DFT results

the Σ57 (227)[1-10] symmetric tilt grain boundary in fcc Ir was studied in PBEsol (remark: the same calculation in r2SCAN missed its lab check), where its grain-boundary energy, γGB equals 1.503 J/m^2. SiH4 adsorbed on Mo(110) was studied in optB88-vdW//rev-vdW-DF2 (remark: the same calculation in rev-vdW-DF2 missed its lab check on binding energies; some starts fell apart, so it may be short-lived), where its harmonic-oscillator adsorption free energy at 10 Pa, 200 °C equals -1.17 eV, its harmonic-oscillator adsorption free energy at 10 Pa, 300 °C equals -0.93 eV and its harmonic-oscillator adsorption free energy at 10 Pa, 400 °C equals -0.70 eV. polar orthorhombic ZrO2 whose cation sites are 6.25% Gd and 6.25% Sc, with 3.12% of the O sites vacant to compensate (zero stress, single Zr28Gd2Sc2O62 SQS, single domain, axis 1 ∥ long axis, axis 3 ∥ P (fluorite reference)) was studied in r²SCAN+rVV10 (remark: a more distorted form of the stress-free polar phase is lower), where its frozen-ion piezoelectric constant e33 equals 0.55 C/m², its ion-relaxation contribution to e33 equals -1.77 C/m² and its unrelaxed-ion elastic constant C33 equals 415 GPa. Within r²SCAN+rVV10, a free-standing (010) film of 6 cation layers cut from polar orthorhombic (Pca21) HfO2 (polar axis c, with 2 × (O replaced by 2 F) on each face per 26 Å² cell) (remark: not checked against measurements) is found to have a percent change in the distance between cation planes 1 and 2 with respect to the bulk (counting inward from each surface and averaging the two) of 9.2 %, a percent change in the distance between cation planes 2 and 3 with respect to the bulk (counting inward from each surface and averaging the two) of -1.5 % and a percent change in the distance between cation planes 3 and 4 with respect to the bulk (counting inward from each surface and averaging the two) of 2.0 %. Within B2GP-PLYP-D3(BJ)//ωB97X-D3(BJ), the gas-phase ion-pair formation e⁻ + GeH3(iBu) → GeH2(iBu)⁺ + H⁻ + e⁻ (remark: not checked against measurements) is found to have a thermochemical threshold Eth(0 K) of 9.85 eV. the reaction Ti(N(CH3)2)3Cp(g) + 2 SiH2Cl2(g) → TiSi2(s) + CpH(g) + 3 CH3NCH2(g) + H2(g) + 4 HCl(g) was studied in ωB97M(2) with measured sublimation enthalpies and rev-vdW-DF2's formation energy of the solid (remark: the same calculation in ωB97M-V missed its lab check), where its reaction enthalpy at 298 K equals 6.48 eV. electron-impact cracking of GaCl2(OH) gas to GaCl2⁺ + OH + 2e⁻ was studied in ωB97M-V//ωB97X-D3(BJ) (remark: not checked against measurements), where its thermochemical threshold Eth(0 K) equals 12.31 eV. Within r²SCAN-D4//ωB97X-D3(BJ), the gas-phase dissociative electron attachment e⁻ + GeMe3(CH2tBu) → GeMe3⁻ + CH2tBu (remark: not checked against measurements) is found to have a thermochemical threshold Eth(0 K) of 1.87 eV. a pair of neutral Na and Cd atoms in vacuum (energetically most favorable electronic state identified) was studied in scalar-relativistic r²SCAN, where its energy of the highest occupied orbital at an internuclear distance of 1.8 Å equals -2.87 eV, its energy of the highest occupied orbital at an internuclear distance of 2 Å equals -2.87 eV, its energy of the highest occupied orbital at an internuclear distance of 2.2 Å equals -2.88 eV, its energy of the highest occupied orbital at an internuclear distance of 2.4 Å equals -2.91 eV, its energy of the highest occupied orbital at an internuclear distance of 2.6 Å equals -2.95 eV and its energy of the highest occupied orbital at an internuclear distance of 2.8 Å equals -2.99 eV. Within HSE06 on r²SCAN+rVV10 geometries, polar orthorhombic (Pca21) Hf0.5Zr0.5O2 with Ge on 6.25% of the cation sites ((001) film at -3% biaxial strain, one quasi-random Hf15Zr15Ge2O64 cell, uniform polarization reversal through the tetragonal structure) is found to have a theoretical energy gap (at the transition state) of 5.6 eV. a free-standing (011) film of 12 cation layers cut from polar orthorhombic (Pca21) Hf0.5Zr0.5O2 (polar axis c, Hf and Zr in alternate planes, 1×2 cell, with 1 × (O²⁻ added on the positive face and O²⁻ taken off on the negative face) per 75 Å² cell) was studied in r²SCAN+rVV10 (remark: not checked against measurements), where its avg. bond length (cation layer no. 7 from the +P surface) equals 2.140 Å, its avg. bond length (cation layer no. 8 from the +P surface) equals 2.140 Å, its avg. bond length (cation layer no. 9 from the +P surface) equals 2.139 Å, its avg. bond length (cation layer no. 10 from the +P surface) equals 2.135 Å, its avg. bond length (cation layer no. 11 from the +P surface) equals 2.130 Å and its avg. bond length (cation layer no. 12 from the +P surface) equals 2.065 Å. the dissociation of adsorbed CHC into adsorbed C2 and H on Co(0001) was studied in harmonic transition-state theory on RPBE//rev-vdW-DF2, where its log10 of the forward rate constant in s⁻¹ at 200 °C equals 0.8, its log10 of the forward rate constant in s⁻¹ at 300 °C equals 3.1, its log10 of the forward rate constant in s⁻¹ at 400 °C equals 4.7 and its log₁₀(k_−1/s⁻¹), reverse step, per site with θ = 1 for each reacting adsorbate, T = 300 °C equals 7.0. Within r²SCAN + T-matrix and Boltzmann transport, substitutional sodium on the gallium site (NaGa) in zinc-blende GaP (defect charge -2, concentration 1e20 cm⁻³, carrier-phonon scattering not included) (remark: this method missed its lab check on dopants that give free carriers) is found to have an average phonon-defect relaxation rate 1/τ at 0.5 THz, mass mismatch only of 0.0040 ns⁻¹, an average phonon-defect relaxation rate 1/τ at 1 THz, mass mismatch only of 0.068 ns⁻¹, an average phonon-defect relaxation rate 1/τ at 1.5 THz, mass mismatch only of 0.37 ns⁻¹, an average phonon-defect relaxation rate 1/τ at 2 THz, mass mismatch only of 1.4 ns⁻¹ and an average phonon-defect relaxation rate 1/τ at 3 THz, mass mismatch only of 13 ns⁻¹. the reaction SiH2F2* → SiHF2* + H* on Ni-terminated δ-Ni2Si(100) (axes b < a < c) was studied in harmonic transition-state theory on RPBE//rev-vdW-DF2 (remark: it probably has a faster way to split), where its log10 of the forward rate constant in s⁻¹ at 200 °C equals 13.0, its log10 of the forward rate constant in s⁻¹ at 300 °C equals 13.1, its log10 of the forward rate constant in s⁻¹ at 400 °C equals 13.1, its log₁₀(k_−1/s⁻¹), reverse step, per site with θ = 1 for each reacting adsorbate, T = 300 °C equals 12.6 and its log10 of the reactive sticking coefficient at 300 °C equals 0.0. Within r2SCAN, a Zn atom (bonded to 5 O; 2.95 Å from the defect) at interstitial H (charge -1; as a hydroxyl; nearest metals In at 2.6 Å, In at 2.8 Å, Zn at 2.8 Å, In at 2.9 Å and Zn at 3.0 Å) in amorphous InGaZnO_x (In/Ga/Zn molar ratio 4/2/3) (remark: such values missed their lab check; a learned potential made the glass; it may ionize in a larger cell; metals trap two of the electrons, and in HSE06 such forms are almost never as stable as charge +1; the sign means little, as η is near 1) is found to have a ⁶⁷Zn C_Q of -11.4 MHz and a ηQ of 0.99. Within transition-state theory on rev-vdW-DF2//r²SCAN+rVV10, the etch step (*O)3SiCl + HF(g) → (*O)2SiClF + *OH (HF breaking the Si-O back bond) on α-cristobalite SiO2(101) at a single-silanol coverage of 4.9 groups/nm² (1.63 nm² surface cell) (remark: r2SCAN+rVV10 missed its lab check on barriers) is found to have a log10 reaction rate (s⁻¹ per free site, from gas, 1 Torr, 25 °C) of -12.8, a log10 reaction rate (s⁻¹ per free site, from gas, 1 Torr, 250 °C) of -6.3, a log10 reaction rate (s⁻¹ per free site, from gas, 1 Torr, 600 °C) of -2.8, a decadic logarithm of the barrier-crossing rate constant in s⁻¹ from the adsorbed state at 25 °C of -12.0, a decadic logarithm of the barrier-crossing rate constant in s⁻¹ from the adsorbed state at 250 °C of -1.6 and a decadic logarithm of the barrier-crossing rate constant in s⁻¹ from the adsorbed state at 600 °C of 3.9. polar o-Hf0.5Zr0.5O2 with 12.5% of the cations replaced by Sc and 3.12% of the O sites left vacant as compensation (stress-free, single Hf14Zr14Sc4O62 special quasirandom structure, collective polarization reversal through the Pbcm intermediate with oxygen crossing the cation planes) was studied in HSE06 on r²SCAN+rVV10 geometries (remark: not checked against measurements), where its polarization switching barrier equals 203.1 meV per formula unit. The phosphorus–nitrogen complex (PC–NC) in 4H-SiC (4H polytype, charge +1, spin 1/2, on the hexagonal site of C and the hexagonal site of C, about C1 symmetry, nucleus: Si with 3 C at 1.86 to 1.87 Å and 1 N at 1.88 Å, 3.14 Å from the atom with the most spin) was studied in DD-PBE0 on HSE06 geometries (remark: sensitive to the k-mesh), where its Voronoi spin population of the atom equals 0.021 electrons. the reaction cyclo[CH(SiCl3)CHCHCHCH]* → (Cp)* + SiCl3* on Si-terminated CoSi2(111) was studied in r²SCAN+rVV10//rev-vdW-DF2 (remark: the same calculation in rev-vdW-DF2 missed its lab check), where its ETS − EIS, with the adsorbed reactant as initial state equals 1.23 eV and its transition-state energy referenced to the vapor-phase reactant equals 0.36 eV. the gas-phase dissociative electron attachment e⁻ + SnH(OMe)2 → SnH(OMe) + OCH3⁻ was studied in r²SCAN-D4//ωB97X-D3(BJ) (remark: not checked against measurements), where its thermochemical threshold Eth(0 K) equals 0.39 eV. Within HSE06 on r²SCAN geometries, a Zn atom (neighbours O at 1.96, 1.98 and 2.03 Å; nearest metal Ga at 2.77 Å; 1.81 Å from the defect) at an O vacancy (charge +1; the missing O was bonded to 1 Ga and 2 Zn; nearest metals Ga at 1.5 Å, Zn at 1.8 Å, Zn at 2.1 Å, Zn at 3.4 Å and Ga at 3.6 Å) in low-density amorphous structure of InGaZnO4 at 5.24 grams per cubic centimetre (remark: a learned potential made the glass; this form is never the stable one in HSE06) is found to have an integrated s spin density within the atom's PAW sphere of 0.076 electrons, a np↑ − np↓ within the atomic PAW sphere of 0.056 electrons and a d spin density integrated over the atom's PAW sphere of 0.003 electrons. Within r²SCAN+rVV10 on rescaled r²SCAN geometries, H bound to the C vacancy in HfC (Fm-3m) (remark: not checked against measurements) is found to have a log₁₀(N_vac/N_host) for a trapped H fraction of 0.5 at T = 100 °C of -25.4, a log₁₀(N_vac/N_host) for a trapped H fraction of 0.5 at T = 400 °C of -14.0 and a log₁₀(N_vac/N_host) for a trapped H fraction of 0.5 at T = 800 °C of -8.8. Within rev-vdW-DF2, the reaction CH2C(O)CHNCH2O* → CH2NCHC(CH2)O* + O* on Cu(111) (remark: not checked against measurements) is found to have a reaction energy with each species adsorbed separately of 0.61 eV. the gas-phase silylation MoO2F2 + SiH2Cl2 → MoO2(SiHCl2)F + HF was studied in transition-state theory with Eckart tunneling on CCSD(T)//ωB97X-D3(BJ) (remark: not checked against measurements; its basis overbinds saddles with such heavy atoms, so the barrier is probably too low), where its log10 rate constant (cm3 molecule-1 s-1, 100 °C, high-P limit) equals -38.1, its log10 rate constant (cm3 molecule-1 s-1, 200 °C, high-P limit) equals -33.0, its log10 rate constant (cm3 molecule-1 s-1, 300 °C, high-P limit) equals -29.7 and its log10 rate constant (cm3 molecule-1 s-1, 400 °C, high-P limit) equals -27.4.